Simulation summary

At the r2SCAN meta-GGA level, Ga2S3 (Cm) shows a band gap's slope at 300 K (by vibrations at a fixed lattice) of -0.98 meV/K, a band gap's zero point shift (by vibrations at a fixed lattice) of -197 meV and a band gap's shift at 300 K (by vibrations at a fixed lattice) of -403 meV.

According to r2SCAN meta-GGA, rock-salt OSr (Fm-3m) has a band gap's slope at 300 K (by vibrations at a fixed lattice) of -0.39 meV/K, a band gap's zero point shift (by vibrations at a fixed lattice) of -355 meV and a band gap's shift at 300 K (by vibrations at a fixed lattice) of -402 meV.

According to r2SCAN meta-GGA, rhombohedral Ca3MoO6 (R-3) has a band gap's slope at 300 K (by thermal expansion) of -0.06 meV/K, a band gap's zero point shift (by thermal expansion) of -16 meV and a band gap's shift at 300 K (by thermal expansion) of -26 meV.

At the r2SCAN meta-GGA level, monoclinic AlNbO4 shows a band gap's slope at 300 K (by thermal expansion) of -0.02 meV/K, a band gap's zero point shift (by thermal expansion) of -10 meV and a band gap's shift at 300 K (by thermal expansion) of -13 meV.

According to r2SCAN meta-GGA, orthorhombic N8Si6Sr (Imm2) has a band gap's slope at 300 K (by vibrations at a fixed lattice) of -0.66 meV/K, a band gap's zero point shift (by vibrations at a fixed lattice) of -483 meV and a band gap's shift at 300 K (by vibrations at a fixed lattice) of -600 meV.

At the r2SCAN meta-GGA level, cubic S3SeZn4 (P-43m) shows a band gap's slope at 300 K (by thermal expansion) of -0.08 meV/K, a band gap's zero point shift (by thermal expansion) of -21 meV and a band gap's shift at 300 K (by thermal expansion) of -34 meV.

According to r2SCAN meta-GGA, orthorhombic Ba2SiO4 (Pnma) has a band gap's slope at 300 K of -1.19 meV/K, a band gap's zero point shift of -534 meV, a band gap's shift at 300 K of -757 meV, a band gap's change from 0 to 300 K of -223 meV and a mean electronic permittivity of 3.30.

According to r2SCAN meta-GGA, triclinic AlGaMgSeTe3 (P1) has a band gap's slope at 300 K (by vibrations at a fixed lattice) of -0.64 meV/K, a band gap's zero point shift (by vibrations at a fixed lattice) of -94 meV and a band gap's shift at 300 K (by vibrations at a fixed lattice) of -234 meV.

According to r2SCAN meta-GGA, tetragonal CdSb2Si (I-42d) has a band gap's slope at 300 K (by vibrations at a fixed lattice) of -0.17 meV/K, a band gap's zero point shift (by vibrations at a fixed lattice) of -22 meV and a band gap's shift at 300 K (by vibrations at a fixed lattice) of -60 meV.

According to r2SCAN meta-GGA, cubic MgSc2Te4 (Fd-3m) has a band gap's slope at 300 K (by thermal expansion) of 0.04 meV/K, a band gap's zero point shift (by thermal expansion) of 7 meV and a band gap's shift at 300 K (by thermal expansion) of 15 meV.

According to r2SCAN meta-GGA, Ag2Al2Te3Se (C2) has a band gap's slope at 300 K of -0.26 meV/K, a band gap's zero point shift of -58 meV, a band gap's shift at 300 K of -104 meV, a band gap's change from 0 to 300 K of -46 meV and a mean electronic permittivity of 7.30.

At the r2SCAN meta-GGA level, Al5C3N (P63/mmc) shows a band gap's slope at 300 K (by vibrations at a fixed lattice) of -0.40 meV/K, a band gap's zero point shift (by vibrations at a fixed lattice) of -275 meV and a band gap's shift at 300 K (by vibrations at a fixed lattice) of -335 meV.

When HfO4Si (phase not stated) is measured, the electronic permittivity is 3.8. According to r2SCAN meta-GGA, zircon-type HfO4Si has a band gap's slope at 300 K of -0.62 meV/K, a band gap's zero point shift of -633 meV, a band gap's shift at 300 K of -725 meV, a band gap's change from 0 to 300 K of -92 meV and a mean electronic permittivity of 3.70.

At the r2SCAN meta-GGA level, rhombohedral CCdN2 (R-3m) shows a band gap's slope at 300 K (by thermal expansion) of -0.12 meV/K, a band gap's zero point shift (by thermal expansion) of -24 meV and a band gap's shift at 300 K (by thermal expansion) of -45 meV.

According to r2SCAN meta-GGA, rhombohedral AlB6O18Sr6Y (R-3) has a band gap's slope at 300 K (by thermal expansion) of -0.38 meV/K, a band gap's zero point shift (by thermal expansion) of -79 meV and a band gap's shift at 300 K (by thermal expansion) of -156 meV.

At the r2SCAN meta-GGA level, cubic GeSi7 (P-43m) shows a band gap's slope at 300 K (by thermal expansion) of 0.01 meV/K, a band gap's zero point shift (by thermal expansion) of 9 meV and a band gap's shift at 300 K (by thermal expansion) of 10 meV.